Computed values

crystal  system  functional  remark  result
N_O defect in a-In-Ga-Zn-O with a cation ratio of In:Ga:Zn = 3:2:1  O site, d(Ga–O) = 1.85, 1.88 Å and d(In–O) = 2.20 Å in the defect-free cell  HISS  a learned potential made the glass; not checked against measurements, and a related check on crystals missed; one site in one model  V_O filling energy per ½N$_{2}$ (charge 0 vacant, -1 occupied, ε$_{F}$ at the CBM, negative if energy is released) -0.47 eV; V_O filling energy per ½N$_{2}$ (charge +2 vacant, -1 occupied, ε$_{F}$ at the CBM, negative if energy is released) -0.52 eV
N_O defect in a-In-Ga-Zn-O with a cation ratio of In:Ga:Zn = 5:1:3  site: O, original bond lengths: O–Zn 1.91 and 1.98 Å, O–In 2.16 and 2.23 Å  DFT (r2SCAN)  a learned potential made the glass; not checked against measurements, and a related check on crystals missed; one site in one model  V_O filling energy per ½N$_{2}$ (charge 0 vacant, -1 occupied, ε$_{F}$ at the CBM, negative if energy is released) 0.02 eV; V_O filling energy per ½N$_{2}$ (charge +2 vacant, -1 occupied, ε$_{F}$ at the CBM, negative if energy is released) 1.16 eV
substitutional fluorine impurity (F_O) in amorphous InGaZnO$_{4}$ prepared by melt quenching at 270 K/ps  fourfold-coordinated O site, originally 1.84 Å from Ga, 1.98 and 2.15 Å from two Zn, 2.20 Å from In  DD-PBE0  a learned potential made the glass; not checked against measurements; one site in one model  V_O filling energy per ½F$_{2}$ (charge 0 vacant, +1 occupied, ε$_{F}$ at the CBM, negative if energy is released) -3.84 eV; V_O filling energy per ½F$_{2}$ (charge +2 vacant, +1 occupied, ε$_{F}$ at the CBM, negative if energy is released) -5.51 eV
N_O defect in a-In-Ga-Zn-O with a cation ratio of In:Ga:Zn = 5:1:6  at an O site with original In–O bond lengths of 2.14, 2.20 and 2.21 Å  HSE06 (relaxed in HSE06)  a learned potential made the glass; not checked against measurements, and a related check on crystals missed; one site in one model  V_O filling energy per ½N$_{2}$ (charge 0 vacant, -1 occupied, ε$_{F}$ at the CBM, negative if energy is released) 1.72 eV; V_O filling energy per ½N$_{2}$ (charge +2 vacant, -1 occupied, ε$_{F}$ at the CBM, negative if energy is released) 1.98 eV
one N atom replacing one O atom in amorphous In-Zn oxide (In:Zn atomic ratio 5:1)  at an O site with original In–O bond lengths of 2.04, 2.11 and 2.15 Å  hybrid DFT (HSE06)  a learned potential made the glass; not checked against measurements, and a related check on crystals missed; one site in one model  V_O filling energy per ½N$_{2}$ (charge 0 vacant, -1 occupied, ε$_{F}$ at the CBM, negative if energy is released) 1.24 eV; V_O filling energy per ½N$_{2}$ (charge +2 vacant, -1 occupied, ε$_{F}$ at the CBM, negative if energy is released) 1.80 eV
Cl_O defect in a-In-Ga-Zn-O with a cation ratio of In:Ga:Zn = 2:1:2  site: O, original bond lengths: O–Zn 2.03 and 2.08 Å, O–In 2.11 and 2.25 Å  DFT (r2SCAN)  a learned potential made the glass; not checked against measurements; one site in one model; includes a lasting rearrangement of the glass  V_O filling energy per ½Cl$_{2}$ (charge 0 vacant, +1 occupied, ε$_{F}$ at the CBM, negative if energy is released) -3.28 eV; V_O filling energy per ½Cl$_{2}$ (charge +2 vacant, +1 occupied, ε$_{F}$ at the CBM, negative if energy is released) -2.40 eV
one F atom replacing one O atom in amorphous In-Ga oxide (In:Ga atomic ratio 1:1)  fourfold oxygen site, bonds of 1.89, 1.92 and 2.20 Å to Ga and 2.16 Å to In before defect formation  hybrid DFT (HSE06)  a learned potential made the glass; not checked against measurements; one site in one model  V_O filling energy per ½F$_{2}$ (charge 0 vacant, +1 occupied, ε$_{F}$ at the CBM, negative if energy is released) -4.21 eV; V_O filling energy per ½F$_{2}$ (charge +2 vacant, +1 occupied, ε$_{F}$ at the CBM, negative if energy is released) -3.99 eV
Cl_O defect in a-In-Ga-Zn-O with a cation ratio of In:Ga:Zn = 4:1:1  averaged across sites  HISS  a learned potential made the glass; not checked against measurements; the sites that gave a value needn't be typical  V_O filling energy per ½Cl$_{2}$ (charge +2 vacant, +1 occupied, ε$_{F}$ at the CBM, negative if energy is released) -1.55 eV
Cl_O defect in a-In-Ga-Zn-O with a cation ratio of In:Ga:Zn = 2:1:1  O site with Zn–O = 1.94 Å and In–O = 2.12, 2.14, 2.19 Å before defect formation  DD-PBE0  a learned potential made the glass; not checked against measurements; one site in one model; includes a lasting rearrangement of the glass  V_O filling energy per ½Cl$_{2}$ (charge 0 vacant, +1 occupied, ε$_{F}$ at the CBM, negative if energy is released) -1.31 eV; V_O filling energy per ½Cl$_{2}$ (charge +2 vacant, +1 occupied, ε$_{F}$ at the CBM, negative if energy is released) -2.31 eV
F_O defect in a-In-Ga-Zn-O with a cation ratio of In:Ga:Zn = 1:3:2  O site with Ga–O = 1.82 Å and Zn–O = 1.99, 2.00, 2.02 Å before defect formation  DD-PBE0  a learned potential made the glass; not checked against measurements; one site in one model  V_O filling energy per ½F$_{2}$ (charge 0 vacant, +1 occupied, ε$_{F}$ at the CBM, negative if energy is released) -3.87 eV; V_O filling energy per ½F$_{2}$ (charge +2 vacant, +1 occupied, ε$_{F}$ at the CBM, negative if energy is released) -5.21 eV
one N atom replacing one O atom in amorphous In-Ga oxide (In:Ga atomic ratio 1:5)  O site, first-shell Ga at 1.89, 1.93, 2.06 and 2.28 Å in the undefected cell  HSE06 (relaxed in HSE06)  a learned potential made the glass; not checked against measurements, and a related check on crystals missed; one site in one model  V_O filling energy per ½N$_{2}$ (charge 0 vacant, -1 occupied, ε$_{F}$ at the CBM, negative if energy is released) -0.15 eV; V_O filling energy per ½N$_{2}$ (charge +2 vacant, -1 occupied, ε$_{F}$ at the CBM, negative if energy is released) 0.07 eV
one F atom replacing one O atom in amorphous Ga-Zn oxide (Ga:Zn atomic ratio 2:1)  site: O, original bond lengths: O–Ga 1.85 and 2.03 Å, O–Zn 2.12 and 2.15 Å  hybrid DFT (HSE06)  a learned potential made the glass; not checked against measurements; one site in one model  V_O filling energy per ½F$_{2}$ (charge 0 vacant, +1 occupied, ε$_{F}$ at the CBM, negative if energy is released) -4.19 eV; V_O filling energy per ½F$_{2}$ (charge +2 vacant, +1 occupied, ε$_{F}$ at the CBM, negative if energy is released) -4.88 eV
Cl_O defect in a-In-Ga-Zn-O with a cation ratio of In:Ga:Zn = 4:2:3  at an O site with original In–O bond lengths of 2.07, 2.10 and 2.17 Å  HSE06 (relaxed in HSE06)  a learned potential made the glass; not checked against measurements; one site in one model  V_O filling energy per ½Cl$_{2}$ (charge 0 vacant, +1 occupied, ε$_{F}$ at the CBM, negative if energy is released) -1.64 eV; V_O filling energy per ½Cl$_{2}$ (charge +2 vacant, +1 occupied, ε$_{F}$ at the CBM, negative if energy is released) -1.52 eV
N on O's site in amorphous In-Zn oxide (In:Zn = 1:5)  at an O site originally bonded to Zn at 2.00 Å, Zn at 2.11 Å, In at 2.15 Å, In at 2.21 Å  DD-PBE0  a learned potential made the glass; not checked against measurements, and a related check on crystals missed; one site in one model  V_O filling energy per ½N$_{2}$ (charge 0 vacant, -1 occupied, ε$_{F}$ at the CBM, negative if energy is released) 0.83 eV; V_O filling energy per ½N$_{2}$ (charge +2 vacant, -1 occupied, ε$_{F}$ at the CBM, negative if energy is released) 0.59 eV
one Cl atom replacing one O atom in amorphous In-Ga oxide (In:Ga atomic ratio 2:1)  O site, first-shell In at 2.08, 2.14, 2.15 and 2.40 Å in the undefected cell  hybrid DFT (HSE06)  a learned potential made the glass; not checked against measurements; one site in one model  V_O filling energy per ½Cl$_{2}$ (charge 0 vacant, +1 occupied, ε$_{F}$ at the CBM, negative if energy is released) -1.03 eV; V_O filling energy per ½Cl$_{2}$ (charge +2 vacant, +1 occupied, ε$_{F}$ at the CBM, negative if energy is released) -0.70 eV
one N atom replacing one O atom in amorphous In-Zn oxide (In:Zn atomic ratio 2:1)  at an O site originally bonded to Zn at 1.87 Å, In at 2.04 Å, Zn at 2.05 Å  DD-PBE0  a learned potential made the glass; not checked against measurements, and a related check on crystals missed; one site in one model  V_O filling energy per ½N$_{2}$ (charge 0 vacant, -1 occupied, ε$_{F}$ at the CBM, negative if energy is released) 1.60 eV; V_O filling energy per ½N$_{2}$ (charge +2 vacant, -1 occupied, ε$_{F}$ at the CBM, negative if energy is released) 0.16 eV
F_O defect in a-In-Ga-Zn-O with a cation ratio of In:Ga:Zn = 3:1:2  O site, first-shell In at 2.08, 2.16, 2.20 and 2.28 Å in the undefected cell  DFT (r2SCAN)  a learned potential made the glass; not checked against measurements; one site in one model  V_O filling energy per ½F$_{2}$ (charge 0 vacant, +1 occupied, ε$_{F}$ at the CBM, negative if energy is released) -4.47 eV; V_O filling energy per ½F$_{2}$ (charge +2 vacant, +1 occupied, ε$_{F}$ at the CBM, negative if energy is released) -4.64 eV
N on O's site in amorphous In-Zn oxide (In:Zn = 1:2)  at an O site originally bonded to Zn at 2.02 Å, Zn at 2.04 Å, In at 2.09 Å, In at 2.16 Å  HSE06 (relaxed in HSE06)  a learned potential made the glass; not checked against measurements, and a related check on crystals missed; one site in one model  V_O filling energy per ½N$_{2}$ (charge 0 vacant, -1 occupied, ε$_{F}$ at the CBM, negative if energy is released) 1.22 eV; V_O filling energy per ½N$_{2}$ (charge +2 vacant, -1 occupied, ε$_{F}$ at the CBM, negative if energy is released) 1.66 eV
N on O's site in amorphous In-Ga-Zn oxide (In:Ga:Zn = 1:4:1)  at an O site originally bonded to Ga at 1.81 Å, Ga at 1.93 Å, Ga at 1.94 Å  HISS  a learned potential made the glass; not checked against measurements, and a related check on crystals missed; one site in one model; includes a lasting rearrangement of the glass  V_O filling energy per ½N$_{2}$ (charge 0 vacant, -1 occupied, ε$_{F}$ at the CBM, negative if energy is released) -1.96 eV; V_O filling energy per ½N$_{2}$ (charge +2 vacant, -1 occupied, ε$_{F}$ at the CBM, negative if energy is released) -3.62 eV
F_O defect in a-In-Ga-Zn-O with a cation ratio of In:Ga:Zn = 2:1:3  O site, d(Zn–O) = 1.88, 1.92 Å and d(In–O) = 2.04 Å in the defect-free cell  DD-PBE0  a learned potential made the glass; not checked against measurements; one site in one model  V_O filling energy per ½F$_{2}$ (charge 0 vacant, +1 occupied, ε$_{F}$ at the CBM, negative if energy is released) -3.86 eV; V_O filling energy per ½F$_{2}$ (charge +2 vacant, +1 occupied, ε$_{F}$ at the CBM, negative if energy is released) -4.76 eV
N_O defect in a-In-Ga-Zn-O with a cation ratio of In:Ga:Zn = 10:1:1  O site, first-shell In at 2.11, 2.18, 2.20 and 2.44 Å in the undefected cell  HISS  a learned potential made the glass; not checked against measurements, and a related check on crystals missed; one site in one model  V_O filling energy per ½N$_{2}$ (charge 0 vacant, -1 occupied, ε$_{F}$ at the CBM, negative if energy is released) 0.34 eV; V_O filling energy per ½N$_{2}$ (charge +2 vacant, -1 occupied, ε$_{F}$ at the CBM, negative if energy is released) 0.40 eV
one F atom replacing one O atom in amorphous In-Ga oxide (In:Ga atomic ratio 3:1)  O site with Ga–O = 1.95 Å and In–O = 2.14, 2.26, 2.45 Å before defect formation  DFT (r2SCAN)  a learned potential made the glass; not checked against measurements; one site in one model  V_O filling energy per ½F$_{2}$ (charge 0 vacant, +1 occupied, ε$_{F}$ at the CBM, negative if energy is released) -5.00 eV; V_O filling energy per ½F$_{2}$ (charge +2 vacant, +1 occupied, ε$_{F}$ at the CBM, negative if energy is released) -4.31 eV
Cl on O's site in amorphous In2O3  at an O site originally bonded to In at 2.10 Å, In at 2.18 Å, In at 2.21 Å, In at 2.22 Å  hybrid DFT (HSE06)  a learned potential made the glass; not checked against measurements; one site in one model  V_O filling energy per ½Cl$_{2}$ (charge +2 vacant, +1 occupied, ε$_{F}$ at the CBM, negative if energy is released) -0.62 eV
F_O defect in a-In-Ga-Zn-O with a cation ratio of In:Ga:Zn = 1:3:6  O site with Ga–O = 1.83 Å, Zn–O = 2.04 Å and In–O = 2.13 Å before defect formation  hybrid DFT (HSE06)  a learned potential made the glass; not checked against measurements; one site in one model  V_O filling energy per ½F$_{2}$ (charge 0 vacant, +1 occupied, ε$_{F}$ at the CBM, negative if energy is released) -4.39 eV; V_O filling energy per ½F$_{2}$ (charge +2 vacant, +1 occupied, ε$_{F}$ at the CBM, negative if energy is released) -4.36 eV